Computed values

r2SCAN meta-GGA run on CdZn2Se3 [Imm2], at 2 GPa finished: longest distance from Se to its first shell of neighbours = 2.624 Å, change in volume = -3.051 %
r²SCAN+D3(BJ) run on Nb4C2SeSTe2 [Cm], +0.5% (100) biaxial strain finished: longest distance from Se to its first shell of neighbours = 2.620 Å, strain normal to the (100) plane = -0.260 %
r2SCAN meta-GGA run on MgGa2Se3Te [P1], -0.75% uniaxial strain along [010] finished: longest distance from Se to its first shell of neighbours = 2.594 Å, mean transverse strain = 0.245 %
r2SCAN meta-GGA run on K3GeSe3 [C2/m], -2.4% (010) biaxial strain finished: longest distance from Se to its first shell of neighbours = 2.361 Å, strain normal to the (010) plane = 1.829 %
HSE06 hybrid DFT run on ZnTlAlSe3Te [P1] finished: longest distance from Se to its first shell of neighbours = 2.690 Å
r2SCAN meta-GGA run on Cd2Mg2S3Se [Pmm2], at 3 GPa finished: longest distance from Se to its first shell of neighbours = 2.597 Å, change in volume = -4.621 %
r2SCAN meta-GGA run on In4SSe [C2/m], +2% biaxial strain in the (001) plane finished: longest distance from Se to its first shell of neighbours = 2.958 Å, strain normal to the (001) plane = -2.476 %
r²SCAN+D3(BJ) run on HgSe [Pnma] finished: longest distance from Se to its first shell of neighbours = 2.632 Å